GaAlAsSb (R3m), -3% biaxial strain in the (0001) plane | PET-OMat-S (machine-learned potential) | energy relative to the unstrained cell 18.27 meV/atom | mean in-plane stress, positive in tension -3.733 GPa